First-principles data

compound; space group; case; method; remark; result
W; Im-3m; Fe replacing W at the peak of the γ-surface path for a 1/2[1-11] displacement on (110); DFT-r2SCAN; not checked against measurements; "segregation energy (on the site nearest the fault plane, negative if bound) -0.501 eV; change in the fault energy per 1% of sites (estimated for a dilute random solution) -25.5 mJ/m²"
Ge; Fd-3m; C_Ge at the (111) extrinsic stacking fault, net charge 0 e; HSE06 on r²SCAN geometries (VASP); not checked against measurements; "segregation energy (on the site nearest the fault plane, negative if bound) -0.002 eV; segregation energy (on the lowest site near the fault, negative if bound) -0.009 eV"
AlN; F-43m; B on Al's site at the intrinsic stacking fault on (111), charge 0; PBEsol on rescaled r²SCAN geometries (VASP); not checked against measurements; segregation energy (on the site nearest the fault plane, negative if bound) -0.077 eV
Cu; Fm-3m; interstitial H at the coherent twin boundary on (111); DFT-r2SCAN; not checked against measurements; segregation energy (on the lowest site in the fault, negative if bound) -0.026 eV